Simulation summary

| Compound | Symmetry | Case | Method | Remark | Result |
|---|---|---|---|---|---|
| Y/W co-doped tetragonal HfO2 (P42/nmc) with 12.5% Y and 6.25% W on the cation sites | - | cell and ions relaxed to zero stress, single Hf26Y4W2O64 SQS cell | r2SCAN+rVV10 | the tetragonal cell is distorted, and is tetragonal only on average | crystal density 9.837 g/cm^3; effective frequency of the polar phonons 258 1/cm |
| clean (0001) surface of Re | - | reaction TiCl4 → TiCl3* + Cl* (dissociative adsorption), in-plane supercell area 1.05 nm² | r2SCAN+rVV10 | other bonds change too; the saddle covers only a later part of the step | difference in zero-point energy between the transition state and the adsorbed state -0.01 eV; zero-point vibrational contribution to the energy of the activated complex, relative to the separated reactants 0.00 eV |
| adsorbate-free Al(111) surface | - | ordered monolayer of the phosphonic acid C10H6F17O3P (R-PO(OH)2 → RPO3* + H2, R = 1H,1H,2H,2H-perfluorodecyl) | r2SCAN+rVV10 on rev-vdW-DF2 geometries | this kind of calculation missed its lab check | SAM packing density with the lowest energy per adsorbate (2.42 vs 2.9 vs 3.63) 3.63 molecules/nm² |
| (CH3)2NNH2 adsorbed on CH2CHCH2-precovered Ir(111) with 2.9 CH2CHCH2 per nm² | - | slab cell with a surface area of 1.03 nm² | rev-vdW-DF2 | this method missed its lab check on clean surfaces | E_ads (negative if bound) -1.10 eV; change in adsorption energy relative to the clean surface (positive = weaker binding) 0.74 eV |
| AuAl2 | Fm-3m, no. 225 | K diffusion via vacancies, on the Al sublattice, in a pair with one Al vacancy | r2SCAN | this method missed its lab check; may not be converged with the cell's size | Q at fixed vacancy concentration -0.17 eV |
| 180-degree domain wall lying in (010) in ferroelectric Pca21 Hf0.750Zr0.250O2 | - | phase flip of the tetragonal pattern, polar layers coincident across the wall, Pbca-like local stacking, a single random decoration of 168 lattice sites | PBEsol on r2SCAN+rVV10 geometries | not checked against measurements | areal energy density of the domain wall -29 mJ/m²; mean domain-wall migration barrier for a flat wall moving one step, oxygen staying in its cation tetrahedron 573 mJ/m² |
| HfSiO4 | I41/amd, no. 141 | Mn incorporated on the Hf sublattice, charge +1, spin 2, about Cs symmetry, nucleus: Mn with 6 O at 1.89 to 2.10 Å, part of the defect and with the most spin | DD-PBE0 on HSE06 geometries | not checked against measurements; the ground state is unsure | e²Qq/h (⁵⁵Mn) -28.5 MHz |
| β-Si3N4 | P63/m, no. 176 | Cd incorporated on the Si sublattice, charge -1, spin 1/2, about Cs symmetry, nucleus: N with 3 Si at 1.72 to 1.74 Å, 2.73 Å from the atom with the most spin, mean of 2 alike | r2SCAN on HSE06 geometries | - | quadrupolar coupling constant CQ for nitrogen-14 -2.21 MHz; spin-up minus spin-down electron count in the atom's Voronoi cell 0.025 electrons |
| alpha-Al2O3 | - | Ga–Mg complex (Ga_Al–Mg_Al), charge +1, spin 1, about C1 symmetry, nucleus: O with 3 Al at 1.86 to 2.04 Å, 6.17 Å from the atom with the most spin | HSE06 | - | isotropic part of the ¹⁷O hyperfine tensor -22.4 MHz; uniaxial hyperfine constant b of the oxygen-17 nucleus (A∥ = a + 2b) -52.3 MHz; eQV_zz/h at the ¹⁷O nucleus -11.5 MHz; EFG asymmetry (Vxx − Vyy)/Vzz 0.24; spin-up minus spin-down electron count in the atom's Voronoi cell 0.659 electrons; PAW-sphere s spin population of the atom 0.010 electrons |
| amorphous InGaZnO4 surface with OH at an areal density of 6.9 nm⁻² | - | surface O atom (bonded to Ga, and to Mo of the adsorbate; 0.6 Å below the adsorbate-free surface's top heavy atom) beside the adsorbed product of the step O-MoF5* + H2O → O-MoF4(OH)* + HF (earlier: MoF6 binds at O-H and loses F as HF), surface coverage 0.86 nm⁻² | r2SCAN+rVV10 | one small patch, and a learned potential made the glass; the surface is metastable, as it has a lower form; the product may have lower forms | internuclear distance of the oxygen-gallium bond 1.91 angstrom; O(surface)-Mo(adsorbate) bond distance 1.78 angstrom |
| reaction Zr(MeCp)* → Zr(cyclo[C(CH2)CHCHCHCH])* + H* on Al-terminated D023-ZrAl3(110) | - | - | harmonic transition-state theory on optB88-vdW//rev-vdW-DF2 | the same calculation in rev-vdW-DF2 missed its lab check on barriers; the barrier may be too low, as DFT didn't follow the whole path | log10(kf/s⁻¹) at 200 °C 3.0; log10(kf/s⁻¹) at 300 °C 4.6; log10(kf/s⁻¹) at 400 °C 5.8; base-10 logarithm of the per-site reverse rate constant in s⁻¹ at 300 °C and unit coverages 7.0 |
| H/Ge(111) at a coverage of one H on every top-layer Ge atom | - | etch step (*Ge)GeHF2 + HCl(g) → *GeH + GeHClF2(g) (HCl breaking the last Ge-Ge back bond), A_cell = 1.25 nm² | HSE06-D3(BJ)//r2SCAN+rVV10 | its k-points omit Γ, so the gap may be too wide | calculated Eg of the thin slab before reaction, surface states included 1.82 eV; HOMO level of the slab before the etch step (E_vac = 0) -5.27 eV; LUMO level of the slab before the etch step (E_vac = 0) -3.45 eV; calculated HOMO–LUMO gap of the thin slab at the transition state, including surface states 1.80 eV; calculated band gap Eg of the thin slab after reaction (surface states included, any gas-phase product removed) 1.82 eV; slab HOMO energy vs. vacuum after reaction, with any gas-phase product removed -4.87 eV |
| C on O's site with added H near the interface of amorphous SiO2 on amorphous InGaZnO4 (model 2) | - | in the amorphous InGaZnO4, 3.4 Å away from interface 2 | HSE06 | one site in one model; includes a wider rearrangement of the stack; its depth differs with its charge; not checked against measurements | energy to release H to an interstitial site 5.0 Å into amorphous InGaZnO4, Fermi level at the CBM of amorphous InGaZnO4 0.23 eV |
| B-substituted GaSb (F-43m, 3.12% B occupancy on the Ga site, 5.5×10²⁰ cm⁻³) | - | periodic doping, neutral charge state, lattice vectors held at pristine r2SCAN+rVV10 values, SOC off | LAK on r2SCAN geometries | not checked against measurements | VBM shift upon doping, with host-core alignment -0.008 eV; remaining spectral weight at the top of the valence band 98 %; projection of the VBM state onto B 0.5 %; shift of the conduction band minimum on doping, referenced to the host atomic cores -0.087 eV; fraction of spectral weight preserved at the conduction band edge 97 %; B character of the CBM 3.7 % |
| wurtzite GaN | P63mc | B on Ga's site next to F on N's site, charge +1, spin 1/2, about C1 symmetry, nucleus: Ga with 3 N at 1.95 to 1.96 Å, with the most spin | r2SCAN on HSE06 geometries | this charge is never the stable one | e²qQ/h for ⁶⁹Ga 26.6 MHz; spin-up minus spin-down electron count in the atom's Voronoi cell 0.367 electrons |
| bare silicon (001) surface with a 2×1 reconstruction | - | band of the antisymmetric Ge-H stretch of GeH2 bonded to two Ge (one mode per cell) at the reacting site after the step Ge2H6(g) → Ge2H5* + H* (at neighbouring atoms of two dimers in one row (bare Si and bare Ge)), 2.4 nm² per periodic cell | PBEsol | not checked against measurements; the product may have lower forms | infrared intensity I⊥ (per cell, field perpendicular to the surface plane) 0.5 km/mol |